crystal	symmetry	case	functional	zero-phonon line (ZPL) for hole capture at q = -1 [eV]	structural relaxation energy after a defect of charge -1 captures a hole [eV]	average phonon energy for hole capture in charge state -1 [meV]	lower bound to the Huang-Rhys S factor for hole capture at a centre in charge state -1	classical activation energy for non-radiative capture of a hole by the defect with charge -1 [eV]	emission maximum assuming radiative hole capture by a center of charge -1 [eV]
cubic Ga8As7P	F-43m	P self-interstitial	r2SCAN with HSE06 band edges	0.88	0.23	29	7.9	0.46	0.65